Simulation summary

formula  symmetry  system  method  remark  result  experiment
Sc$_{4}$NiAg$_{3}$  P4/mmm  temperature: 1200  PET-MAD  -  difference between the highest and lowest coefficients of linear thermal expansion along the lattice axes over 300–1200 K, from molecular dynamics with a universal machine-learning interatomic potential 1.4 10⁻⁶/K  -
U$_{2}$Pt$_{2}$Sn  P4$_{2}$/mnm  -  r2SCAN meta-GGA  -  formation energy from the elements -0.83 eV/atom  -
Zn3MoN4  Pmn21  -  the study of doping limits (r2SCAN, against HSE06's band edges)  -  n-type dopability limit below the conduction-band minimum (CBM) 0.05 eV; lowest Fermi level attainable by p-type doping, referenced to the VBM 0.99 eV  -
MnAuO$_{2}$  C2/m  -  r2SCANh  -  average volume per atom 12.5 Å3/atom  -
RbDyMgSe$_{3}$  Cmcm  -  r2SCAN+rVV10  -  formation energy from the elements -1.81 eV/atom  -
(1 2 0) Y$_{17}$Ir$_{6}$AsO$_{36}$ surface  P1  -  r2SCAN meta-GGA  may be polar  γ$_{surf}$ 1.43 J/m2  -
KNaSe  P4/nmm  -  r2SCAN+rVV10  -  density ρ 2.77 g/cm³; energy relative to competing phases 10 meV/atom; cohesive energy per atom 2.90 eV/atom  -
Hf$_{2}$Zr$_{2}$O  P4/mmm  -  r2SCAN+rVV10  47% if the elements aren't told apart  fractional area of the dominant set of symmetry-equivalent faces on the Wulff polyhedron 30 %  -
Ta$_{11}$ReSi$_{24}$  C2  -  r2SCAN meta-GGA  -  formation energy from the elements -0.44 eV/atom  -
β-Al$_{2}$TiO$_{5}$  Cmcm  -  GW (G₀W₀@r2SCAN)  -  calculated band gap 5.75 eV  -
TiSn$_{2}$  Fddd  -  r2SCAN meta-GGA  -  incompressibility 72 GPa  -
TlNiS  I41/a  -  r2SCAN+rVV10  -  area-weighted mean surface energy from the Wulff construction 0.431 J/m2; fractional area of the dominant set of symmetry-equivalent faces on the Wulff polyhedron 27 %; flatness of the Wulff construction 1.49; particle elongation (Gibbs–Wulff construction) 1; ECS sphericity 0.92; nanoparticle formation energy (size 5 nm) -0.264 eV/atom  -
La3PbC  Pm-3m  -  r2SCAN+rVV10  -  incompressibility 66 GPa  -
Hg  P6/mmm  -  r2SCAN meta-GGA  -  elastic shear modulus 3 GPa; Young's modulus of elasticity 8 GPa  Hg (solid, R-3m): Young's modulus = 27.4 GPa (83 K)
(0001) ZnSn(BO$_{3}$)$_{2}$ surface  R$\bar{3}$  -  r2SCAN+rVV10  -  γ$_{surf}$ 1.14 J/m2  -
(0 0 1) CaGd$_{2}$O$_{4}$ surface  Pnma  -  r2SCAN meta-GGA  -  γ$_{surf}$ 0.81 J/m2  -
SrBiO$_{3}$  P2$_{1}$/c  -  r2SCAN meta-GGA  -  elastic shear modulus 56 GPa; Young's modulus of elasticity 145 GPa  -
Ca2Pt9Ge3  C2/c  (100) surface  RPBE  on (100), next to Ca and Ge  RPBE energy barrier for O$_{2}$ dissociation from the molecularly adsorbed state 0.118 eV; O$_{2}$ dissociation TS energy (RPBE) -1.21 eV  -
(1 0 0) Sm(IO$_{3}$)$_{3}$ surface  P2$_{1}$/c  -  r2SCAN meta-GGA  -  γ$_{surf}$ 0.29 J/m2  -
Zr$_{2}$Ta$_{3}$Ge$_{4}$  P2$_{1}$/c  neutral vacant Ta site  r2SCAN meta-GGA  -  total magnetic moment change ΔM upon vacancy formation 0.00 μB  -
ZnInGaSe$_{4}$  I$\bar{4}$  -  r2SCAN+rVV10  -  average volume per atom 25.2 Å3/atom  -
anti-La2O3-type Mg$_{3}$Sb$_{2}$  -  -  r2SCAN+rVV10  -  total magnetic moment per atom 0.00 μ_B/atom  -
Sr2OsH6  Fm-3m  -  r2SCAN meta-GGA  -  average volume per atom 12.3 Å3/atom  -
Cr2Co21B6  Fm-3m  -  r2SCAN meta-GGA  -  formation energy from the elements -0.08 eV/atom  -